Formula & Space group & System & Functional & Result \\
\hline
GeC (germanium carbide) & No. 166 & at the lattice parameters of SiC & PBE & softest optical mode frequency at q = 0 (negative if unstable) 129.5 cm^-1 \\
TlAlZr$_{2}$O$_{6}$ & No. 38 & - & SevenNet-0 (machine-learned potential) & bulk modulus 46 GPa \\